Ag2SnCl6 [R-3], -2% biaxial strain in the (0001) plane
functional: rev-vdW-DF2
volume: 23.6 Å³/atom

cubic IrRuZnGa [F-43m, cubic]
functional: LDA
volume: 13.1 Å³/atom

orthorhombic In2Al3PAs4 [Imm2, orthorhombic]
functional: WC
volume: 24.7 Å³/atom

rhombohedral PbZn3S3Te [R3m, rhombohedral]
functional: MACE-MPA-0 (machine-learned potential)
volume: 24.5 Å³/atom